Simulation summary

With r²SCAN+rVV10, we obtain for the etch step (*O)2Si(OH)2 + HF(g) + HF(g) → (*O)SiF(OH)2 + *OH + HF(g) (HF breaking the Si-O back bond, with a second HF as the proton's relay) on hydroxylated α-quartz SiO$_2$(0001) surface with a geminal silanol density of 9.7 OH/nm² (1.44 nm² supercell) (remark: the saddle covers only a later part of the step) a r(Si-F) at the TS, bond formed of 1.67 Å, a r(F-H) at the TS, bond formed of 0.95 Å, a r(O-H) at the TS, bond formed of 0.99 Å, a F-H interatomic distance at the saddle point, shorter of two bonds the reaction breaks of 1.57 Å, a F-H distance at the transition state, a bond that the reaction breaks, longer of two of 3.14 Å and a Si-O separation at the saddle point (bond broken in the reaction) of 2.16 Å.